First-principles data

We ran r²SCAN on CoZn6 [Cmmm, orthorhombic] and found that its ⟨q_Bader⟩(Co) is -0.29 e and its ⟨q_Bader⟩(Zn) is 0.05 e.
We ran r²SCAN on ScMgCu4Zn2 [P4/mmm, tetragonal] and found that its ⟨q_Bader⟩(Sc) is 1.54 e, its ⟨q_Bader⟩(Mg) is 1.59 e, its ⟨q_Bader⟩(Cu) is -0.69 e and its ⟨q_Bader⟩(Zn) is -0.18 e.
We ran r2SCAN+rVV10 on HgCd2SeS2 [Cmc21] and found that its ⟨q_Bader⟩(Hg) is 0.52 e, its ⟨q_Bader⟩(Cd) is 0.91 e, its ⟨q_Bader⟩(Se) is -0.64 e and its ⟨q_Bader⟩(S) is -0.85 e.
When Sr2Ni3IrSn4 [P-4m2, tetragonal] is calculated with r²SCAN, the ⟨q_Bader⟩(Sr) is 1.39 e, the ⟨q_Bader⟩(Ni) is -0.52 e, the ⟨q_Bader⟩(Ir) is -1.21 e and the ⟨q_Bader⟩(Sn) is 0.00 e.
We ran r²SCAN on BiCuMgS3 [P2_1/m, monoclinic] and found that its ⟨q_Bader⟩(Bi) is 1.41 e, its ⟨q_Bader⟩(Cu) is 0.43 e, its ⟨q_Bader⟩(Mg) is 1.70 e and its ⟨q_Bader⟩(S) is -1.18 e.
We ran r²SCAN on Ba8Bi4O17 [P1, triclinic] and found that its ⟨q_Bader⟩(Ba) is 1.58 e, its ⟨q_Bader⟩(Bi) is 2.34 e and its ⟨q_Bader⟩(O) is -1.29 e.
When Tb3OsO7 [Cmcm, orthorhombic] is calculated with r²SCAN, the ⟨q_Bader⟩(Tb) is 2.21 e, the ⟨q_Bader⟩(Os) is 2.36 e and the ⟨q_Bader⟩(O) is -1.29 e.
We ran r2SCAN+rVV10 on vacancy-ordered double perovskite Rb2PdCl6 [Fm-3m] and found that its ⟨q_Bader⟩(Rb) is 0.87 e, its ⟨q_Bader⟩(Pd) is 1.04 e and its ⟨q_Bader⟩(Cl) is -0.46 e.
When C6H6BrClKNO3S [P2_1/c, monoclinic] is calculated with r2SCAN+rVV10, the ⟨q_Bader⟩(Br) is 0.06 e and the ⟨q_Bader⟩(Cl) is -0.25 e.
We ran r²SCAN on Ca2Pt2Ga3Ge [Cm, monoclinic] and found that its ⟨q_Bader⟩(Ca) is 1.39 e, its ⟨q_Bader⟩(Pt) is -1.47 e, its ⟨q_Bader⟩(Ga) is 0.12 e and its ⟨q_Bader⟩(Ge) is -0.19 e.
When Y4PBr6 [Pbam, orthorhombic] is calculated with r2SCAN+rVV10, the ⟨q_Bader⟩(Y) is 1.77 e, the ⟨q_Bader⟩(P) is -2.39 e and the ⟨q_Bader⟩(Br) is -0.78 e.
When WRh6Sn [P4/mmm] is calculated with r²SCAN, the ⟨q_Bader⟩(W) is 1.18 e, the ⟨q_Bader⟩(Rh) is -0.34 e and the ⟨q_Bader⟩(Sn) is 0.85 e.